Computed values

- α-aluminum oxide, O vacancy adjacent to Si substituting for Al, charge 0, spin 1/2, about C1 symmetry, nucleus: O with 3 Al at 1.81 to 1.90 Å, 2.2 Å from the atom with the most spin: r2SCAN on HSE06 geometries (remark: this charge is never the stable one; in a test radical the isotropic part was over 25% off the all-electron value) isotropic ¹⁷O hyperfine coupling a -51.2 MHz, axial ¹⁷O hyperfine coupling b (A∥ = a + 2b) -6.80 MHz
- monoclinic HfO2 (space group P21/c), Ti on Hf's site, charge +1, spin 1/2, about C1 symmetry, nucleus: O with 1 Ti at 1.88 Å and 2 Hf at 2.16 to 2.21 Å, 2.6 Å from the atom with the most spin: DD-PBE0 on HSE06 geometries isotropic ¹⁷O hyperfine coupling a -13.3 MHz, axial ¹⁷O hyperfine coupling b (A∥ = a + 2b) -14.7 MHz, quadrupole coupling eQVzz/h of ¹⁷O -2.01 MHz, net spin on the atom (in its Voronoi cell) 0.088 electrons
- hafnium silicate (space group I41/amd, #141), antisite Si on the Hf sublattice, charge -1, spin 1/2, about C1 symmetry, nucleus: O with 1 Si at 1.59 Å and 1 Hf at 2.08 Å, 2.7 Å from the atom with the most spin: r2SCAN on HSE06 geometries (remark: in a test radical the isotropic part was over 25% off the all-electron value) isotropic ¹⁷O hyperfine coupling a -60.6 MHz, axial ¹⁷O hyperfine coupling b (A∥ = a + 2b) -5.13 MHz
- ordered Hf0.5Zr0.5O2 (space group Pc, #7), O vacancy adjacent to Al substituting for Hf, polar orthorhombic phase, Hf and Zr in alternate (001) planes, charge 0, spin 1/2, on the O site with 2 Hf and 2 Zr at a mean 2.19 Å, about C1 symmetry, nucleus: O with 2 Zr at 2.04 to 2.12 Å and 1 Hf at 2.14 Å, 5.13 Å from the atom with the most spin: HSE isotropic ¹⁷O hyperfine coupling a -9.40 MHz, axial ¹⁷O hyperfine coupling b (A∥ = a + 2b) -1.73 MHz, quadrupole coupling eQVzz/h of ¹⁷O 1.94 MHz, field-gradient asymmetry η 0.37, net spin on the atom (in its Voronoi cell) 0.012 electrons, net s spin on the atom (in its PAW sphere) 0.001 electrons
- wurtzite zinc oxide, H interstitial adjacent to N substituting for O, charge +1, spin 1/2, about Cs symmetry, nucleus: O with 4 Zn at 1.89 to 2.00 Å, 3.21 Å from the atom with the most spin: PBEsol on HSE06 geometries isotropic ¹⁷O hyperfine coupling a -3.07 MHz, axial ¹⁷O hyperfine coupling b (A∥ = a + 2b) -8.06 MHz, quadrupole coupling eQVzz/h of ¹⁷O -0.48 MHz, net spin on the atom (in its Voronoi cell) 0.048 electrons
- monoclinic ZrO2 (space group P21/c), F on O's site next to interstitial H, charge +1, spin 1/2, on the O site with 3 Zr at a mean 2.09 Å, about C1 symmetry, nucleus: O with 4 Zr at 2.11 to 2.31 Å, 2.11 Å from the atom with the most spin: r2SCAN on HSE06 geometries (remark: this charge is never the stable one; in a test radical the isotropic part was over 25% off the all-electron value) isotropic ¹⁷O hyperfine coupling a -5.08 MHz, axial ¹⁷O hyperfine coupling b (A∥ = a + 2b) -7.19 MHz
- IGZO (space group P2/m, #10), Ga vacancy adjacent to Sn substituting for In, Ga and Zn ordered in rows, charge -1, spin 1/2, on the In site with 6 O at a mean 2.19 Å, about C1 symmetry, nucleus: O with 2 Ga at 1.91 Å and 1 Zn at 1.99 Å, 2.59 Å from the atom with the most spin: DD-PBE0 on HSE06 geometries isotropic ¹⁷O hyperfine coupling a -7.25 MHz, axial ¹⁷O hyperfine coupling b (A∥ = a + 2b) -7.17 MHz, quadrupole coupling eQVzz/h of ¹⁷O 4.80 MHz, net spin on the atom (in its Voronoi cell) 0.036 electrons
- α-quartz SiO2 (space group P3221), B on Si's site next to interstitial F, charge -1, spin 1/2, about C1 symmetry, nucleus: O with 2 Si at 1.68 to 1.85 Å, 2.01 Å from the atom with the most spin: PBEsol on HSE06 geometries isotropic ¹⁷O hyperfine coupling a -8.65 MHz, axial ¹⁷O hyperfine coupling b (A∥ = a + 2b) -79.9 MHz, net spin on the atom (in its Voronoi cell) 0.488 electrons
- beta-Si3N4 (space group P63/m), interstitial O, charge +1, spin 1/2, about C1 symmetry, nucleus: O with 1 N at 1.30 Å and 1 Si at 1.66 Å, part of the defect, 1.3 Å from the atom with the most spin: DD-PBE0 on HSE06 geometries isotropic ¹⁷O hyperfine coupling a -51.0 MHz, axial ¹⁷O hyperfine coupling b (A∥ = a + 2b) -40.7 MHz, quadrupole coupling eQVzz/h of ¹⁷O -11.7 MHz, net spin on the atom (in its Voronoi cell) 0.218 electrons
- beta-gallium(III) oxide (space group C2/m, #12), F substituting for O adjacent to C substituting for O, charge 0, spin 1/2, on the O site with 3 Ga at a mean 1.91 Å and the O site with 3 Ga at a mean 1.87 Å, about C1 symmetry, nucleus: O with 3 Ga at 1.87 to 1.93 Å, 3.04 Å from the atom with the most spin: DD-PBE0 on HSE06 geometries (remark: this charge is never the stable one) isotropic ¹⁷O hyperfine coupling a -6.05 MHz, axial ¹⁷O hyperfine coupling b (A∥ = a + 2b) -2.24 MHz, quadrupole coupling eQVzz/h of ¹⁷O 4.99 MHz, net spin on the atom (in its Voronoi cell) 0.012 electrons
- ZrSiO4 (space group I41/amd), vacancy of Zr, charge +1, spin 1/2, about C1 symmetry, nucleus: O with 2 O at 1.42 to 1.43 Å, part of the defect, 2.97 Å from the atom with the most spin: HSE (remark: the state is in doubt) isotropic ¹⁷O hyperfine coupling a 0.36 MHz, axial ¹⁷O hyperfine coupling b (A∥ = a + 2b) -0.35 MHz, quadrupole coupling eQVzz/h of ¹⁷O 25.5 MHz, field-gradient asymmetry η 0.44, net spin on the atom (in its Voronoi cell) 0.000 electrons
- rutile germania (space group P42/mnm, #136), Ge vacancy adjacent to F substituting for O, charge -2, spin 1/2, about Cs symmetry, nucleus: O with 2 Ge at 1.77 to 1.78 Å, 2.79 Å from the atom with the most spin, mean of 2 alike: PBEsol on HSE06 geometries isotropic ¹⁷O hyperfine coupling a -7.32 MHz, axial ¹⁷O hyperfine coupling b (A∥ = a + 2b) -9.06 MHz, net spin on the atom (in its Voronoi cell) 0.059 electrons
- bixbyite indium(III) oxide (space group Ia-3, #206), H interstitial adjacent to an In vacancy, charge -1, spin 1/2, on the In site with 6 O at a mean 2.19 Å, about C1 symmetry, nucleus: O with 4 In at 2.17 to 2.26 Å, 2.67 Å from the atom with the most spin: DD-PBE0 on HSE06 geometries (remark: this charge is never the stable one) isotropic ¹⁷O hyperfine coupling a -11.1 MHz, axial ¹⁷O hyperfine coupling b (A∥ = a + 2b) -11.6 MHz, quadrupole coupling eQVzz/h of ¹⁷O -1.01 MHz, net spin on the atom (in its Voronoi cell) 0.063 electrons
- hexagonal lanthana, Al substituting for La, charge -1, spin 1/2, about Cs symmetry, nucleus: O with 4 La at 2.32 to 2.43 Å, 2.43 Å from the atom with the most spin, mean of 2 alike: PBEsol on HSE06 geometries (remark: the cell is far too small for this state) isotropic ¹⁷O hyperfine coupling a -0.04 MHz, axial ¹⁷O hyperfine coupling b (A∥ = a + 2b) -2.96 MHz, quadrupole coupling eQVzz/h of ¹⁷O 0.80 MHz, net spin on the atom (in its Voronoi cell) 0.064 electrons
- anatase titanium dioxide (space group I41/amd, #141), Fe substituting for Ti, charge +1, spin 3/2, about D2d symmetry, nucleus: O with 3 Ti at 1.88 to 1.99 Å, 4.21 Å from the atom with the most spin, mean of 4 alike: PBEsol on HSE06 geometries (remark: a lower, rearranged state exists) isotropic ¹⁷O hyperfine coupling a 0.15 MHz, axial ¹⁷O hyperfine coupling b (A∥ = a + 2b) 0.23 MHz, quadrupole coupling eQVzz/h of ¹⁷O -1.24 MHz, net spin on the atom (in its Voronoi cell) -0.003 electrons